First-principles data

Within PBEsol+SOC, TlUF6 (R-3, No. 148) is found to have a computed energy band gap of 0.68 eV.